DFT results

amorphous HfO2 with 6.7 OH per nm², reaction O-H* + HfCpCl3 → O-Hf(C5H5)Cl2* + HCl (HfCpCl3 = trichloro(cyclopentadienyl)hafnium) at a full inhibitor layer of acetylacetone (enol) (bound by Hacac + OH* → C5H7O2* + H2O; 3.3 per nm²), 1.19 nm² cell, gas at 10 Pa by transition-state theory on optB88-vdW//r2SCAN+rVV10 (remark: not checked against measurements; a surface atom is drawn up, over an unknown barrier; an unconfirmed saddle; one patch of a glass that a learned potential made; with estimated vibrations) → log10 of the net rate per site in s⁻¹, ignoring competing reactions (150 °C) -16.4, log10 of the net rate per site in s⁻¹, ignoring competing reactions (250 °C) -13.8, log10 of the net rate per site in s⁻¹, ignoring competing reactions (350 °C) -12.1